First-principles data

MACE-MPA-0 (machine-learned potential) gives sodium lanthanum titanate (P4/mmm) an arithmetic mean of the Voigt and Reuss shear moduli of 95.51 GPa, an E_Hill of 245.2 GPa, an elastic stiffness constant C11 of 330.6 GPa, an elastic stiffness constant C12 of 100.6 GPa, an elastic stiffness constant C13 of 130.3 GPa and an elastic stiffness constant C33 of 319.4 GPa.
MACE-MPA-0 (machine-learned potential) gives cubic zirconium oxide sulfide an arithmetic mean of the Voigt and Reuss shear moduli of 51.81 GPa, an E_Hill of 138.4 GPa, an elastic stiffness constant C11 of 204.1 GPa, an elastic stiffness constant C12 of 108.3 GPa, an elastic stiffness constant C44 of 54.59 GPa and a Poisson's ratio νH in the Hill approximation of 0.336.
PET-MAD-S 1.6 (machine-learned potential) gives ClCs2F (R-3m) an arithmetic mean of the Voigt and Reuss shear moduli of 8.85 GPa, an E_Hill of 22.90 GPa, an elastic stiffness constant C11 of 27.76 GPa, an elastic stiffness constant C12 of 11.72 GPa, an elastic stiffness constant C13 of 14.87 GPa and an elastic stiffness constant C33 of 28.60 GPa.
MACE-MPA-0 (machine-learned potential) predicts that Cu7InO4 (C2/m) has an arithmetic mean of the Voigt and Reuss shear moduli of 8.01 GPa, an E_Hill of 23.09 GPa, a Poisson's ratio νH in the Hill approximation of 0.441, a polycrystalline longitudinal elastic wave velocity vl of 3.575 km/s, a polycrystalline transverse sound velocity of 1.158 km/s and a θD^el of 161.1 K.
PET-MAD-S 1.6+D3(BJ) (machine-learned potential) predicts that Bi3SbSe3Te3 (R3m) has an arithmetic mean of the Voigt and Reuss shear moduli of 17.88 GPa, an E_Hill of 45.53 GPa, an elastic stiffness constant C11 of 67.96 GPa, an elastic stiffness constant C12 of 21.80 GPa, an elastic stiffness constant C13 of 22.70 GPa and an elastic stiffness constant C33 of 40.20 GPa.
SevenNet-l3i5 (machine-learned potential) gives CeLaTa2Te2 (P4mm) an arithmetic mean of the Voigt and Reuss shear moduli of 11.19 GPa, an E_Hill of 31.81 GPa, an elastic stiffness constant C11 of 98.40 GPa, an elastic stiffness constant C12 of 70.51 GPa, an elastic stiffness constant C13 of 49.86 GPa and an elastic stiffness constant C33 of 81.60 GPa.
SevenNet-0 (machine-learned potential) predicts that MoTaW2 (P2/m) has an arithmetic mean of the Voigt and Reuss shear moduli of 44.15 GPa, an E_Hill of 125.4 GPa, a Poisson's ratio νH in the Hill approximation of 0.420, a polycrystalline longitudinal elastic wave velocity vl of 4.460 km/s, a polycrystalline transverse sound velocity of 1.655 km/s and a θD^el of 219.3 K.
DFT-PBEsol predicts that AlRe3 (Fm-3m) has an arithmetic mean of the Voigt and Reuss shear moduli of 103.5 GPa, an E_Hill of 280.5 GPa, an elastic stiffness constant C11 of 405.9 GPa, an elastic stiffness constant C12 of 278.7 GPa, an elastic stiffness constant C44 of 143.6 GPa and a Poisson's ratio νH in the Hill approximation of 0.354.